Computed values

- Cs2Na(CO3)F in C2: DFT-r2SCAN mass density 4.03 g cm⁻³, formation energy with respect to competing phases 69 meV atom⁻¹, atomisation energy per atom 4.51 eV/atom
- Zn8Te7S in P-42m: r²SCAN+rVV10 mass density 5.59 g cm⁻³, formation energy with respect to competing phases 21 meV atom⁻¹, atomisation energy per atom 2.70 eV/atom
- V2Mn4Al3 in P-3m1: DFT-r2SCAN mass density 5.32 g cm⁻³, formation energy with respect to competing phases 15 meV atom⁻¹, atomisation energy per atom 4.01 eV/atom, density of states at the Fermi level 0.44 per eV per atom
- CuPS3 in P42/mnm: r²SCAN+rVV10 mass density 3.11 g cm⁻³, formation energy with respect to competing phases -6 meV atom⁻¹, atomisation energy per atom 3.69 eV/atom
- SrCu6As4 in P-6m2: DFT-r2SCAN mass density 7.24 g cm⁻³, formation energy with respect to competing phases 123 meV atom⁻¹, atomisation energy per atom 3.49 eV/atom, density of states at the Fermi level 0.43 per eV per atom
- Ta3Al2C in P4132: DFT-r2SCAN mass density 11.50 g cm⁻³, formation energy with respect to competing phases -3 meV atom⁻¹, atomisation energy per atom 6.97 eV/atom, density of states at the Fermi level 0.28 per eV per atom
- LaZnGa in P63/mmc: DFT-r2SCAN mass density 6.45 g cm⁻³, formation energy with respect to competing phases 24 meV atom⁻¹, density of states at the Fermi level 0.39 per eV per atom
- ZrTiC in R3m: DFT-r2SCAN mass density 5.51 g cm⁻³, formation energy with respect to competing phases 60 meV atom⁻¹, atomisation energy per atom 6.68 eV/atom, density of states at the Fermi level 0.59 per eV per atom